Relaxed structures from a DFT study of a free-standing (101) film of 4 cation layers cut from anatase (I41/amd) TiO2; 2×1 cell, with 1 × (3 O replaced by 2 N) on each face per 39 Å² cell

They can include metastable forms, forms that only their symmetry keeps from distorting, and reference structures, such as a clean host or a free molecule. Many lattices were held, and may come from another functional. Learned potentials proposed many of the starting structures, and made any amorphous part.

A film (4 N, 26 O and 16 Ti atoms), relaxed in r2SCAN+rVV10:
46
Lattice="7.5494 0 0 1.8873 5.1251 0 0 0 27" pbc="T T F"
O 7.63 2.975 7.009
O 0.036 0.001 7.52
O 5.684 5.093 7.554
Ti 7.579 4.606 7.829
Ti 3.794 4.866 7.933
O 5.689 1.4 8.382
Ti 7.57 1.853 8.47
N 1.896 1.371 8.677
Ti 3.841 1.67 8.87
N 3.801 3.517 9.236
O 7.543 3.709 9.376
O 3.921 1.385 10.622
O 7.451 1.482 10.551
Ti 3.784 3.346 11.196
Ti 7.558 3.239 11.356
O 1.891 3.664 11.398
O 5.672 3.669 11.452
O 1.89 0.024 11.978
Ti 7.53 0.41 12.105
O 7.564 5.095 12.104
Ti 3.791 0.32 12.282
O 3.776 2.226 12.881
O 7.553 2.22 12.917
O 3.785 0.06 14.119
O 7.556 0.067 14.083
Ti 3.77 1.966 14.718
Ti 7.58 1.876 14.895
O 1.883 2.316 14.896
O 5.67 2.262 15.022
O 3.775 3.743 15.547
O 7.556 3.747 15.603
Ti 1.89 4.172 15.644
Ti 5.664 4.066 15.804
O 7.659 0.804 16.449
O 3.639 0.902 16.378
O 1.905 3.702 17.624
N 5.646 3.894 17.764
Ti 3.719 0.616 18.13
N 5.664 0.916 18.323
Ti 7.54 0.434 18.53
O 1.871 0.887 18.618
Ti 5.653 2.546 19.066
Ti 1.869 2.806 19.171
O 3.763 2.319 19.446
O 7.524 2.286 19.48
O 1.818 4.437 19.991

A film (4 N, 26 O and 16 Ti atoms), relaxed in r2SCAN+rVV10:
46
Lattice="7.5494 0 0 1.8873 5.1251 0 0 0 27" pbc="T T F"
O 7.625 2.978 7.023
O 0.031 0.006 7.533
O 5.679 5.098 7.565
Ti 7.574 4.61 7.84
Ti 3.788 4.871 7.946
O 5.684 1.404 8.394
Ti 7.564 1.857 8.486
N 1.891 1.374 8.693
Ti 3.836 1.674 8.883
N 3.796 3.521 9.247
O 7.536 3.716 9.388
O 3.918 1.392 10.636
O 7.444 1.49 10.564
Ti 3.778 3.355 11.209
Ti 7.551 3.245 11.367
O 1.885 3.673 11.408
O 5.667 3.678 11.466
O 1.886 0.032 11.988
Ti 7.524 0.415 12.123
O 7.558 5.103 12.121
Ti 3.786 0.331 12.294
O 3.766 2.236 12.894
O 7.547 2.229 12.929
O 3.776 0.074 14.135
O 7.56 0.075 14.093
Ti 3.76 1.984 14.734
Ti 7.569 1.878 14.901
O 1.876 2.316 14.921
O 5.663 2.277 15.033
O 3.772 3.759 15.558
O 7.549 3.761 15.595
Ti 1.882 4.175 15.668
Ti 5.666 4.083 15.801
O 3.652 0.916 16.398
O 7.613 0.812 16.458
O 1.891 3.692 17.618
N 5.67 3.881 17.773
Ti 3.682 0.628 18.154
O 5.662 0.879 18.254
Ti 7.557 0.401 18.543
O 1.829 0.816 18.537
Ti 5.618 2.534 19.027
Ti 1.903 2.76 19.175
N 3.77 2.251 19.413
O 7.488 2.177 19.484
O 1.768 4.416 19.977

A film (4 N, 26 O and 16 Ti atoms), relaxed in r2SCAN+rVV10:
46
Lattice="7.5494 0 0 1.8873 5.1251 0 0 0 27" pbc="T T F"
O 3.784 3.032 7.001
N 3.809 0.082 7.55
O 7.501 0.103 7.591
Ti 3.818 4.658 7.811
Ti 7.519 4.906 8.023
O 1.852 1.516 8.399
Ti 3.693 1.839 8.41
O 5.645 1.458 8.746
Ti 7.594 1.727 8.892
N 7.539 3.556 9.282
O 3.758 3.793 9.391
O 3.652 1.497 10.529
O 7.669 1.377 10.625
Ti 3.748 3.254 11.246
Ti 7.538 3.326 11.308
O 5.643 3.68 11.405
O 1.884 3.653 11.488
O 5.655 0.02 11.968
Ti 3.735 0.388 12.128
O 3.764 5.12 12.132
Ti 7.557 0.36 12.283
O 3.829 2.235 12.877
O 7.485 2.206 12.924
O 7.467 0.047 14.128
O 3.829 0.075 14.086
Ti 3.768 1.906 14.716
Ti 7.567 1.907 14.896
O 1.88 2.303 14.875
O 5.651 2.261 15.044
O 3.76 3.753 15.525
O 7.55 3.722 15.631
Ti 1.901 4.147 15.713
Ti 5.64 4.081 15.754
O 3.613 0.902 16.381
O 7.668 0.791 16.465
O 1.911 3.679 17.637
N 5.625 3.879 17.747
Ti 3.708 0.587 18.131
N 5.651 0.897 18.323
Ti 7.529 0.433 18.54
O 1.868 0.868 18.649
Ti 5.638 2.539 19.052
Ti 1.87 2.79 19.194
O 3.757 2.313 19.46
O 7.512 2.272 19.473
O 1.8 4.423 19.999

A film (4 N, 26 O and 16 Ti atoms), relaxed in r2SCAN+rVV10:
46
Lattice="7.5494 0 0 1.8873 5.1251 0 0 0 27" pbc="T T F"
O 7.565 3.039 6.998
N 0.041 0.088 7.548
O 3.733 0.108 7.59
Ti 7.598 4.666 7.808
Ti 3.752 4.912 8.023
O 5.634 1.522 8.397
Ti 7.474 1.844 8.405
O 1.877 1.464 8.745
Ti 3.826 1.733 8.895
N 3.772 3.563 9.283
O 7.538 3.8 9.389
O 7.432 1.505 10.523
O 3.901 1.383 10.626
Ti 7.526 3.275 11.242
Ti 3.772 3.33 11.307
O 1.875 3.69 11.398
O 5.663 3.66 11.489
O 1.885 0.027 11.969
O 5.658 0.001 12.125
Ti 7.516 0.4 12.103
Ti 3.783 0.367 12.298
O 3.715 2.212 12.923
O 7.612 2.244 12.868
O 0.053 0.087 14.078
O 3.704 0.056 14.133
Ti 7.534 1.933 14.703
Ti 3.801 1.9 14.897
O 5.659 2.299 14.876
O 1.882 2.272 15.032
O 7.541 3.765 15.511
O 3.78 3.735 15.602
Ti 1.882 4.096 15.694
Ti 5.678 4.15 15.758
O 7.414 0.917 16.375
O 3.885 0.795 16.477
O 5.666 3.625 17.612
N 1.882 3.864 17.719
Ti 7.489 0.569 18.106
O 1.889 0.838 18.255
Ti 3.841 0.456 18.595
O 5.682 0.778 18.605
Ti 1.902 2.515 18.978
Ti 5.604 2.76 19.192
O 7.582 2.193 19.411
N 3.725 2.213 19.451
O 5.635 4.387 20.002

A film (4 N, 26 O and 16 Ti atoms), relaxed in r2SCAN+rVV10:
46
Lattice="7.5494 0 0 1.8873 5.1251 0 0 0 27" pbc="T T F"
O 3.83 3.048 6.98
O 3.843 0.043 7.527
O 7.508 0.04 7.652
Ti 3.827 4.67 7.807
Ti 7.525 4.968 8.022
O 1.87 1.529 8.307
Ti 3.747 2.006 8.495
N 5.674 1.47 8.726
Ti 7.618 1.685 8.89
O 7.56 3.566 9.293
N 3.777 3.783 9.377
O 7.716 1.408 10.634
O 3.64 1.485 10.558
Ti 3.773 3.285 11.231
Ti 7.508 3.357 11.345
O 5.677 3.654 11.421
O 1.878 3.695 11.47
O 5.655 0.04 12.002
O 3.79 5.106 12.142
Ti 3.745 0.482 12.161
Ti 7.603 0.311 12.294
O 3.768 2.213 12.945
O 7.551 2.256 12.905
O 3.786 0.062 14.117
O 7.538 0.081 14.135
Ti 7.507 1.989 14.771
Ti 3.8 1.874 14.874
O 5.654 2.303 14.931
O 1.887 2.271 15.045
O 3.774 3.764 15.592
O 7.544 3.754 15.569
Ti 5.654 4.196 15.725
Ti 1.906 4.066 15.78
O 7.438 0.915 16.408
O 3.86 0.804 16.488
O 5.649 3.646 17.629
N 1.893 3.87 17.761
Ti 7.488 0.588 18.144
O 1.89 0.841 18.293
Ti 3.837 0.446 18.605
O 5.677 0.792 18.602
Ti 1.914 2.512 19.022
Ti 5.597 2.772 19.195
O 7.58 2.193 19.437
N 3.726 2.216 19.481
O 5.646 4.395 20.02

A film (4 N, 26 O and 16 Ti atoms), relaxed in r2SCAN+rVV10:
46
Lattice="7.5494 0 0 1.8873 5.1251 0 0 0 27" pbc="T T F"
O 3.788 3.03 7.022
N 3.821 0.08 7.561
O 7.518 0.099 7.616
Ti 3.836 4.652 7.852
Ti 7.522 4.907 8.023
O 1.872 1.503 8.444
Ti 3.71 1.849 8.43
O 5.656 1.454 8.752
Ti 7.608 1.707 8.908
N 7.543 3.552 9.284
O 3.785 3.773 9.418
O 7.663 1.383 10.64
O 3.684 1.494 10.551
Ti 3.778 3.253 11.324
Ti 7.537 3.353 11.266
O 5.659 3.664 11.444
O 1.89 3.669 11.485
O 5.658 0.031 11.997
Ti 3.746 0.436 12.121
O 3.782 5.116 12.113
Ti 7.573 0.314 12.31
O 3.766 2.223 12.924
O 7.549 2.225 12.907
O 3.784 0.068 14.093
O 7.55 0.062 14.144
Ti 7.529 1.975 14.754
Ti 3.795 1.873 14.886
O 5.65 2.307 14.921
O 1.887 2.267 15.043
O 7.545 3.75 15.565
O 3.774 3.755 15.596
Ti 5.654 4.176 15.669
Ti 1.894 4.069 15.81
O 7.424 0.906 16.406
O 3.839 0.803 16.458
O 5.665 3.681 17.621
N 1.897 3.87 17.781
Ti 7.456 0.618 18.163
O 1.887 0.869 18.256
Ti 3.783 0.389 18.541
O 5.604 0.805 18.542
Ti 1.844 2.522 19.032
Ti 5.676 2.751 19.178
N 7.545 2.239 19.419
O 3.715 2.167 19.487
O 5.541 4.407 19.978
